1. RbVCl6 (C2/m): DFT (r2SCAN) formation energy -1.46 eV/atom
2. InAl5B2N8 (P3m1): DFT-PBEsol formation energy -0.97 eV/atom
3. MoRh6Ga (P4/mmm): BEEF-vdW (remark: doubtful: it includes the strain energy of another functional's geometry) formation energy -0.29 eV/atom
4. MnRu3 (Pmmn): SevenNet-0 (machine-learned potential) formation energy 0.00 eV/atom
5. C8H26Al2N4 (P-1): r2SCAN+rVV10 formation energy -0.22 eV/atom
6. D022 VNi3: DFT (LDA) (remark: doubtful: it includes the strain energy of another functional's geometry) formation energy -0.28 eV/atom
7. M-GdNbO4: DFT-PBEsol formation energy -3.26 eV/atom
8. CuCd2ScTe4 (I-42m): hybrid DFT (HSE06) formation energy -0.70 eV/atom
9. W2CrMo (P4/mmm): DFT (LDA) (remark: doubtful: it includes the strain energy of another functional's geometry) formation energy 0.07 eV/atom
10. Ta5Ga6 (Cmmm): DFT (r2SCAN) formation energy -0.13 eV/atom
11. Cs3GaF6 (I4/mmm): DFT (LDA) formation energy -2.94 eV/atom
12. FeGaAl (I4mm): RPA@PBEsol (remark: doubtful: it includes the strain energy of another functional's geometry) formation energy -0.22 eV/atom
13. Sr7Bi3O2 (I4/mmm): DFT (LDA) formation energy -1.68 eV/atom
14. MgCuS2 (P3m1): DFT (LDA) formation energy -0.77 eV/atom
15. CoIrNi4Zn2C2 (I4/mmm): rev-vdW-DF2 (remark: doubtful: it includes the strain energy of another functional's geometry) formation energy -0.04 eV/atom
16. YGaCl6 (R-3): DFT (r2SCAN) formation energy -1.88 eV/atom
17. SrCaIr2Al6 (Amm2): DFT (r2SCAN) formation energy -0.57 eV/atom
18. TeAsI (P21/m): r2SCAN+D3(BJ) formation energy -0.24 eV/atom
19. AlPO2Se2 (P1): DFT (r2SCAN) formation energy -1.54 eV/atom
20. VPt4 (C2/m): DFT (r2SCAN) formation energy -0.39 eV/atom
21. Ca3In4O9 (R32): LAK (remark: doubtful: it includes the strain energy of another functional's geometry) formation energy -2.38 eV/atom
22. Fe2AgIn3 (P4/mmm): DFT-PBEsol formation energy 0.22 eV/atom
23. Cd2TeCl2 (P-3m1): r2SCAN+rVV10 formation energy -0.93 eV/atom
24. Sc5Ag4Cd (P4/mmm): MS2 (remark: doubtful: it includes the strain energy of another functional's geometry) formation energy -0.31 eV/atom
25. Pt6Al8Si (R-3): DFT (r2SCAN) formation energy -1.01 eV/atom
26. KCdN3O6 (R3): SevenNet-l3i5 (machine-learned potential) formation energy -0.67 eV/atom
27. Ca6CTeCl6 (P4/mmm): DFT (r2SCAN) formation energy -1.97 eV/atom
28. RbKZnS (F-43m): DFT-PBEsol formation energy -0.44 eV/atom
29. Pt2PbGa2 (P63/mmc): PET-MAD-S 1.6 (machine-learned potential) formation energy -0.52 eV/atom
30. In7Sn2 (P-31m): DFT (LDA) (remark: doubtful: it includes the strain energy of another functional's geometry) formation energy 0.03 eV/atom
31. Y3TaCo8 (R3m): optB88-vdW (remark: doubtful: it includes the strain energy of another functional's geometry) formation energy -0.19 eV/atom
32. Ag6GeSO8 (I41/amd): SCAN+rVV10 formation energy -0.92 eV/atom